{"compound": "vanadium at the coincidence interface joining Ru(0001) to β-Si₃N₄(0001)", "system": "Γ = 1/1.58 atoms/nm², 25:3 interface supercell, twisted by 30°, Si₃N₄ lattice strained 2.6% and 2.6%", "method": "r²SCAN", "remark": "not checked against measurements; an idealized interface, with no sites tried inside the Si3N4; the fracture surfaces are metastable", "fracture-surface segregation energy of a solute in Ru, from a bulk substitutional site to the Ru fracture surface, negative if bound [eV]": -0.59}
{"compound": "Sb at the Σ7 (21-30)[0001] symmetric tilt grain boundary in hcp Ru", "system": "one solute atom per 0.61 nm²", "method": "r²SCAN", "remark": "not checked against measurements; the host has moments that may be an artifact", "E(solute at its as-cleaved free-surface site) − E(solute on a substitutional site in bulk Ru) [eV]": -2.49}